First-principles data

crystal & symmetry & system & theory & result \\
\hline
Cu$_{2}$GaSi & P4/mmm & fixed Ni$_{2}$GaSi cell & WC & DOS within ~0.2 eV of E$_{F}$ 0.362 states/eV per atom \\
NaCs4NBr2 & R-3m & - & DFT-r2SCAN & DOS within ~0.2 eV of E$_{F}$ 0.713 states/eV per atom \\
PdAgO$_{2}$ & Pmmm & +2% biaxial strain parallel to (001) & DFT-PBEsol & DOS within ~0.2 eV of E$_{F}$ 0.389 states/eV per atom; average electron speed at the Fermi level 3.458 10⁵ m/s; E(ε) − E(0) 4.859 meV/atom; mean in-plane stress σ$_{∥}$ (positive = tensile) 2.964 GPa \\
V$_{2}$InN & P6$_{3}$/mmc & - & r2SCAN+rVV10 & DOS within ~0.2 eV of E$_{F}$ 0.731 states/eV per atom \\